Calculated properties

CuMg14CoO16 (Pmmm); r²SCAN+U; bulk modulus divided by modulus of rigidity: 1.39; longitudinal sound velocity: 9.10 km/s; transverse wave speed cT: 5.52 km/s; average elastic wave velocity vm: 6.10 km/s; TD: 863 K; κph,min: 2.5 W m⁻¹ K⁻¹
Ba3NpTi2O9 (No. 164); r²SCAN shifted to the HSE06 gap; calculated onset–gap separation (E_onset − E_gap): 0.02 eV; energy at which direct absorption first reaches 10 per micrometre: 2.62 eV; α_direct at λ = 589 nm: 0.00 per μm; ideal solar cell efficiency for a 0.5 μm thick absorber with direct absorption only: 12.4 %
MgIr2Al (No. 123); r²SCAN; calculated E_gap with SO coupling: 0.00 eV
NiPt3Zn2 (No. 123); r²SCAN (remark: elastically unstable); ρ: 15.5 g cm⁻³
ZrTaSe4 (C2/m); r²SCAN+rVV10; interband ε2 at 3 eV: 3.6; interband ε2 at 5 eV: 9.6
Y2O2(CO3) (No. 63); r²SCAN; linear pressure coefficient of Eg: 19.6 meV/GPa; calculated ∂Eg/∂(ln V): -2.68 eV; calculated direct-gap volume deformation potential aV: -2.67 eV; bulk modulus B: 137 GPa
Sr4RuO6 (No. 167); r²SCAN; ab-plane effective electron mass: 6.7 m_0; me* along c: 8.5 m_0
Sc3CoAg2 (No. 65); r²SCAN; average Bader volume per Sc atom: 11.7 Å³; average Bader volume per Co atom: 23.0 Å³; average Bader volume per Ag atom: 26.5 Å³
In6PuO12 (No. 148); r²SCAN+U; E_above_hull: 67 meV/atom; ρ: 7.68 g cm⁻³
C24H22Na2O12P4 (No. 2); r²SCAN+rVV10 shifted to the HSE06 gap; energy at which direct absorption first reaches 1 per micrometre: 3.80 eV; calculated onset–gap separation (E_onset − E_gap): 0.02 eV; energy at which direct absorption first reaches 10 per micrometre: 3.94 eV; α_direct at λ = 589 nm: 0.00 per μm; ideal solar cell efficiency for a 0.5 μm thick absorber with direct absorption only: 0.3 %
La5Sb2 (C2/c); r²SCAN+rVV10; D(EF): 0.72 per eV per atom
In2SnI2Cl2 (No. 71); HSE06; calculated smallest direct gap: 1.99 eV; calculated E_gap with SO coupling: 1.83 eV; calculated spin-orbit-corrected direct band-gap energy: 1.92 eV